DFT results

Q: What does rVV10 give for PtZrS3Te [P3m1, trigonal] (biaxial ε∥ = -1%, (0001) plane)?
A: The lowest optical phonon at the zone centre (negative if imaginary) is 27.92 cm⁻¹.

Q: What does HISS+SOC give for YLaCN2O2 [P3m1, trigonal] (P = 15 GPa)?
A: The lowest optical phonon at the zone centre (negative if imaginary) is 104.5 cm⁻¹.

Task: estimate the DFT (r2SCAN) result for Ga2CoY [Cmcm, orthorhombic].
Answer: lowest optical phonon at the zone centre (negative if imaginary) 91.54 cm⁻¹

Q: What does DFT (r2SCAN) give for CaBi2SnO6 [R3] (remark: without LO-TO splitting)?
A: The highest zone-center phonon frequency is 622 cm⁻¹.

Task: estimate the MACE-MPA-0 (machine-learned potential) result for UNa3O4 [I4/mmm, tetragonal].
Answer: formation energy -2.5 eV per atom
When UNa3O4 (phase not stated) is measured, the formation enthalpy is -2025.1 kJ/mol, or -2.6236 eV/atom (298 K).

Q: What does DFT-PBEsol give for SrZnInGa2 [Imm2]?
A: The volume is 22 Å³ per atom.

Task: estimate the DFT (r2SCAN) result for AgGaCl3Br [P1] (-1% uniaxial strain along [100]).
Answer: lowest optical phonon at the zone centre (negative if imaginary) 26.19 cm⁻¹

Task: estimate the r²SCAN-L result for InZn2Hf3 [P4/mmm, tetragonal].
Answer: density of states within about 0.2 eV of the Fermi level 0.818 states/eV per atom

Q: What does SG4 give for InZr2S4 [P2/m, monoclinic]?
A: The theoretical band gap is 0.0 eV.

Q: What does hybrid DFT (HSE06) give for NaLaOS [P4/nmm, tetragonal]?
A: The lowest optical phonon at the zone centre (negative if imaginary) is 46.35 cm⁻¹.

Task: estimate the hybrid DFT (HSE06) result for TlZnCsCl4 [I4mm, tetragonal].
Answer: density 4.174 g/cm³, mean distance to the nearest neighbour 2.699 Å, lattice constant a 5.120 Å, lattice constant c 16.52 Å and mean distance from the Cl site to its first shell of neighbours 2.494 Å

Task: estimate the PET-OMAD-S (machine-learned potential) result for Sc6BCSn2 [Fm-3m, cubic].
Answer: volume 19 Å³ per atom

Task: estimate the hybrid DFT (HSE06) result for Ga2Rh2Ge [P-3m1, trigonal].
Answer: lowest optical phonon at the zone centre (negative if imaginary) 122.2 cm⁻¹

Task: estimate the hybrid DFT (HSE06) result for CoAuNi [I4mm] (remark: doubtful: the cell isn't fully relaxed).
Answer: lowest optical phonon at the zone centre (negative if imaginary) 103.2 cm⁻¹

Q: What does DFT (r2SCAN) give for Al6Ga2Ni [P-62m, hexagonal] (remark: without LO-TO splitting)?
A: The highest zone-center phonon frequency is 330 cm⁻¹.

Task: estimate the DFT-PBEsol result for ErCsS2 [R-3m, rhombohedral] (biaxial ε∥ = +2.4%, (0001) plane).
Answer: largest spin moment on one atom 2.767 μB, energy relative to the unstrained cell 7.722 meV/atom and mean in-plane stress, positive in tension 1.808 GPa

Task: estimate the SevenNet-0 (machine-learned potential) result for Hf2SiN4 [P-3m1, trigonal].
Answer: formation energy -1.1 eV per atom

Q: What does hybrid DFT (HSE06) give for Li2GeTe3 [Imm2]?
A: The theoretical smallest direct gap is 0.721 eV.

Q: What does DFT (LDA) give for WSi3C4 [Amm2, orthorhombic]?
A: The density of states within about 0.2 eV of the Fermi level is 0.313 states/eV per atom.

Task: estimate the hybrid DFT (HSE06) result for Mg3Cd3Se2Te4 [P3m1] (+0.5% biaxial strain in the (0001) plane).
Answer: theoretical band gap 1.8 eV

Task: estimate the r²SCAN+D3(BJ) result for WVNbTi [F-43m, cubic] (P = 3 GPa).
Answer: density of states within about 0.2 eV of the Fermi level 1.550 states/eV per atom and mean Fermi velocity 4.003 10⁵ m/s

Task: estimate the DFT-PBEsol result for LiSrRhF6 [P312].
Answer: lowest optical phonon at the zone centre (negative if imaginary) 92.21 cm⁻¹, mean electronic relative permittivity 2.499, long-wavelength refractive index (mean over directions) 1.581 and birefringence (extraordinary less ordinary index) -0.010

Q: What does TPSS give for IrSrSi [P4/nmm, tetragonal]?
A: The theoretical band gap is 0.0 eV.

Task: estimate the SOGGA result for Ni2Te [P6_3/mmc, hexagonal].
Answer: formation energy 0.0 eV per atom

Q: What does DFT (r2SCAN) give for RhYBC [P4/nmm, tetragonal]?
A: The volume is 13 Å³ per atom.

Q: What does DFT (r2SCAN) give for MgPb3Se2Te2 [R3m, rhombohedral]?
A: The volume is 30 Å³ per atom.

Q: What does WC give for La3MoO6 [R-3] (remark: not the ground state)?
A: The largest spin moment on one atom is 2.352 μB.

Q: What does evGW0@r²SCAN give for NbRb3SeTe3 [R3m, rhombohedral] (biaxial ε∥ = +1.2%, (0001) plane)?
A: The theoretical smallest direct gap is 2.960 eV.

Task: estimate the DFT (r2SCAN) result for Zr2Ta3Sc [P-62m, hexagonal].
Answer: volume 20 Å³ per atom

Q: What does Hartree-Fock+SOC give for CdHgZn2S4 [P-42m] (remark: without LO-TO splitting)?
A: The highest zone-center phonon frequency is 313 cm⁻¹.

Task: estimate the PET-OMAD-S (machine-learned potential) result for AlScBeSe4 [I-4, tetragonal].
Answer: bulk modulus 39 GPa

Task: estimate the PET-OMAD-S (machine-learned potential) result for Cd2MgBeTe4 [P-42m, tetragonal] (biaxial ε∥ = -1.6%, (001) plane).
Answer: volume 30 Å³ per atom